Within hybrid DFT (HSE06), a neutral vacancy on the Mg sublattice (site 2 of 3) in Mg5 Mn1 S6 [C2/m, monoclinic] (pure-element reservoirs, 36-atom supercell) is found to have an E_form of 4.77 eV.
Within WC, a Rh atom occupying a Si lattice site in fluorite-type CoSi₂ [Fm-3m, cubic] (1/16 substitution) is found to have a density of states within about 0.4 eV of the Fermi energy of 0.359 states/eV per atom.
Within HSE12s, a Zn atom occupying a Cd lattice site (site 2 of 3) in ordered Mg₀.₁₂₅Cd₀.₈₇₅O [P3m1, trigonal] (1/21 substitution) is found to have a calculated maximum bandgap in the neighbourhood of the Fermi energy of 1.762 eV and a calculated energy gap between occupied and unoccupied states of 1.762 eV.
the Ag1 P1 S1 (1 0 0) surface [Pnma, orthorhombic] (17.7 Å thick film) was studied in DFT (PBEsol), where its density of states within about 0.2 eV of the Fermi energy equals 0.061 states/eV per atom.
Experimentally, BeO (P42/mnm) has a = 4.75, c = 2.74 Å (β, high-temperature phase, prepared at 2100 C, X-ray diffraction). Within hybrid DFT (HSE06), BeO [P42/mnm] is found to have a cell parameter a of 4.597 Å and a unit cell dimension c of 2.678 Å.
Within PET-OMat-S (machine-learned potential), a neutral vacancy on the Ca sublattice (site 2 of 2) in ordered Ba₀.₂Ca₀.₈Te [C2/m, monoclinic] (pure-element reservoirs, 30-atom supercell) is found to have an E_form of 5.04 eV.
Within DFT (r2SCAN), a Mn atom occupying a Ni lattice site (next to 8 Al, 5 Ni and 1 Ru) in Al6 Co2 Ni3 Ru1 [Pmm2, orthorhombic] (1/6 substitution) is found to have a substitutional energy of 0.89 eV.
Within PET-OMAD-S (machine-learned potential), Mg4 N1 Sb2 [I4/mmm, tetragonal] is found to have a cell volume per atom of 19.3 Å³/atom.
A neutral Ag antisite on the Mo site in Ag1 Al1 Mo3 Nb3 [R3, rhombohedral] (32-atom supercell) was studied in HSE12, where its density of states within about 0.4 eV of the Fermi energy equals 0.606 states/eV per atom.
Within DFT (r2SCAN), a Pb atom occupying an In lattice site (next to 6 Pd) in In2 Pd3 Pt1 Y2 [P3m1, trigonal] (1/8 substitution) is found to have a cell parameter a of 4.582 Å, a unit cell dimension c of 8.949 Å, an average of the 6 shortest interatomic distances from the doping site of 2.795 Å and a volumetric strain based on volume per atom of 0.406 %.
Within HSE12s, a sheet of Nb3TeI7 [P3m1] (1 layer) is found to have a calculated lowest direct band-gap energy E_dir of 1.341 eV.
A Ge atom occupying a Si lattice site in ordered Mg₁.₅Zn₀.₅SiO₄ [P-3m1, trigonal] (1/6 substitution) was studied in DFT (PBEsol), where its calculated maximum bandgap in the neighbourhood of the Fermi energy equals 3.739 eV and its calculated energy gap between occupied and unoccupied states equals 3.739 eV.
Within DFT (PBEsol), Co1 Cr2 Ge1 [F-43m, cubic] (remark: doubtful) is found to have a density of states within about 0.4 eV of the Fermi energy of 0.959 states/eV per atom, a spin polarization around the Fermi energy of 67.30 % and a largest local spin magnetic moment μ_spin of 1.613 μ_B.
A neutral interstitial C atom in Co8 Ge1 [I4/mmm, tetragonal] (27-atom supercell) was studied in DFT (PBEsol), where its density of states within about 0.4 eV of the Fermi energy equals 1.081 states/eV per atom, its spin polarization around the Fermi energy equals -45.46 %, its total spin moment m_s of the cell equals 30.88 μ_B and its largest local spin magnetic moment μ_spin equals 1.542 μ_B.
A thin film exposing the (001) face of Au5 Pd4 (~12 Å slab cut parallel to {100} of the cubic parent structure, with Zn occupying the outermost Au sites) was studied in hybrid DFT (HSE06), where its calculated E_g equals 0.00 eV.
Within PET-OMat-S (machine-learned potential), an As atom occupying a Sb lattice site in Hf3 Sb1 [P1, triclinic] (1/8 substitution) is found to have a substitutional energy of -0.93 eV.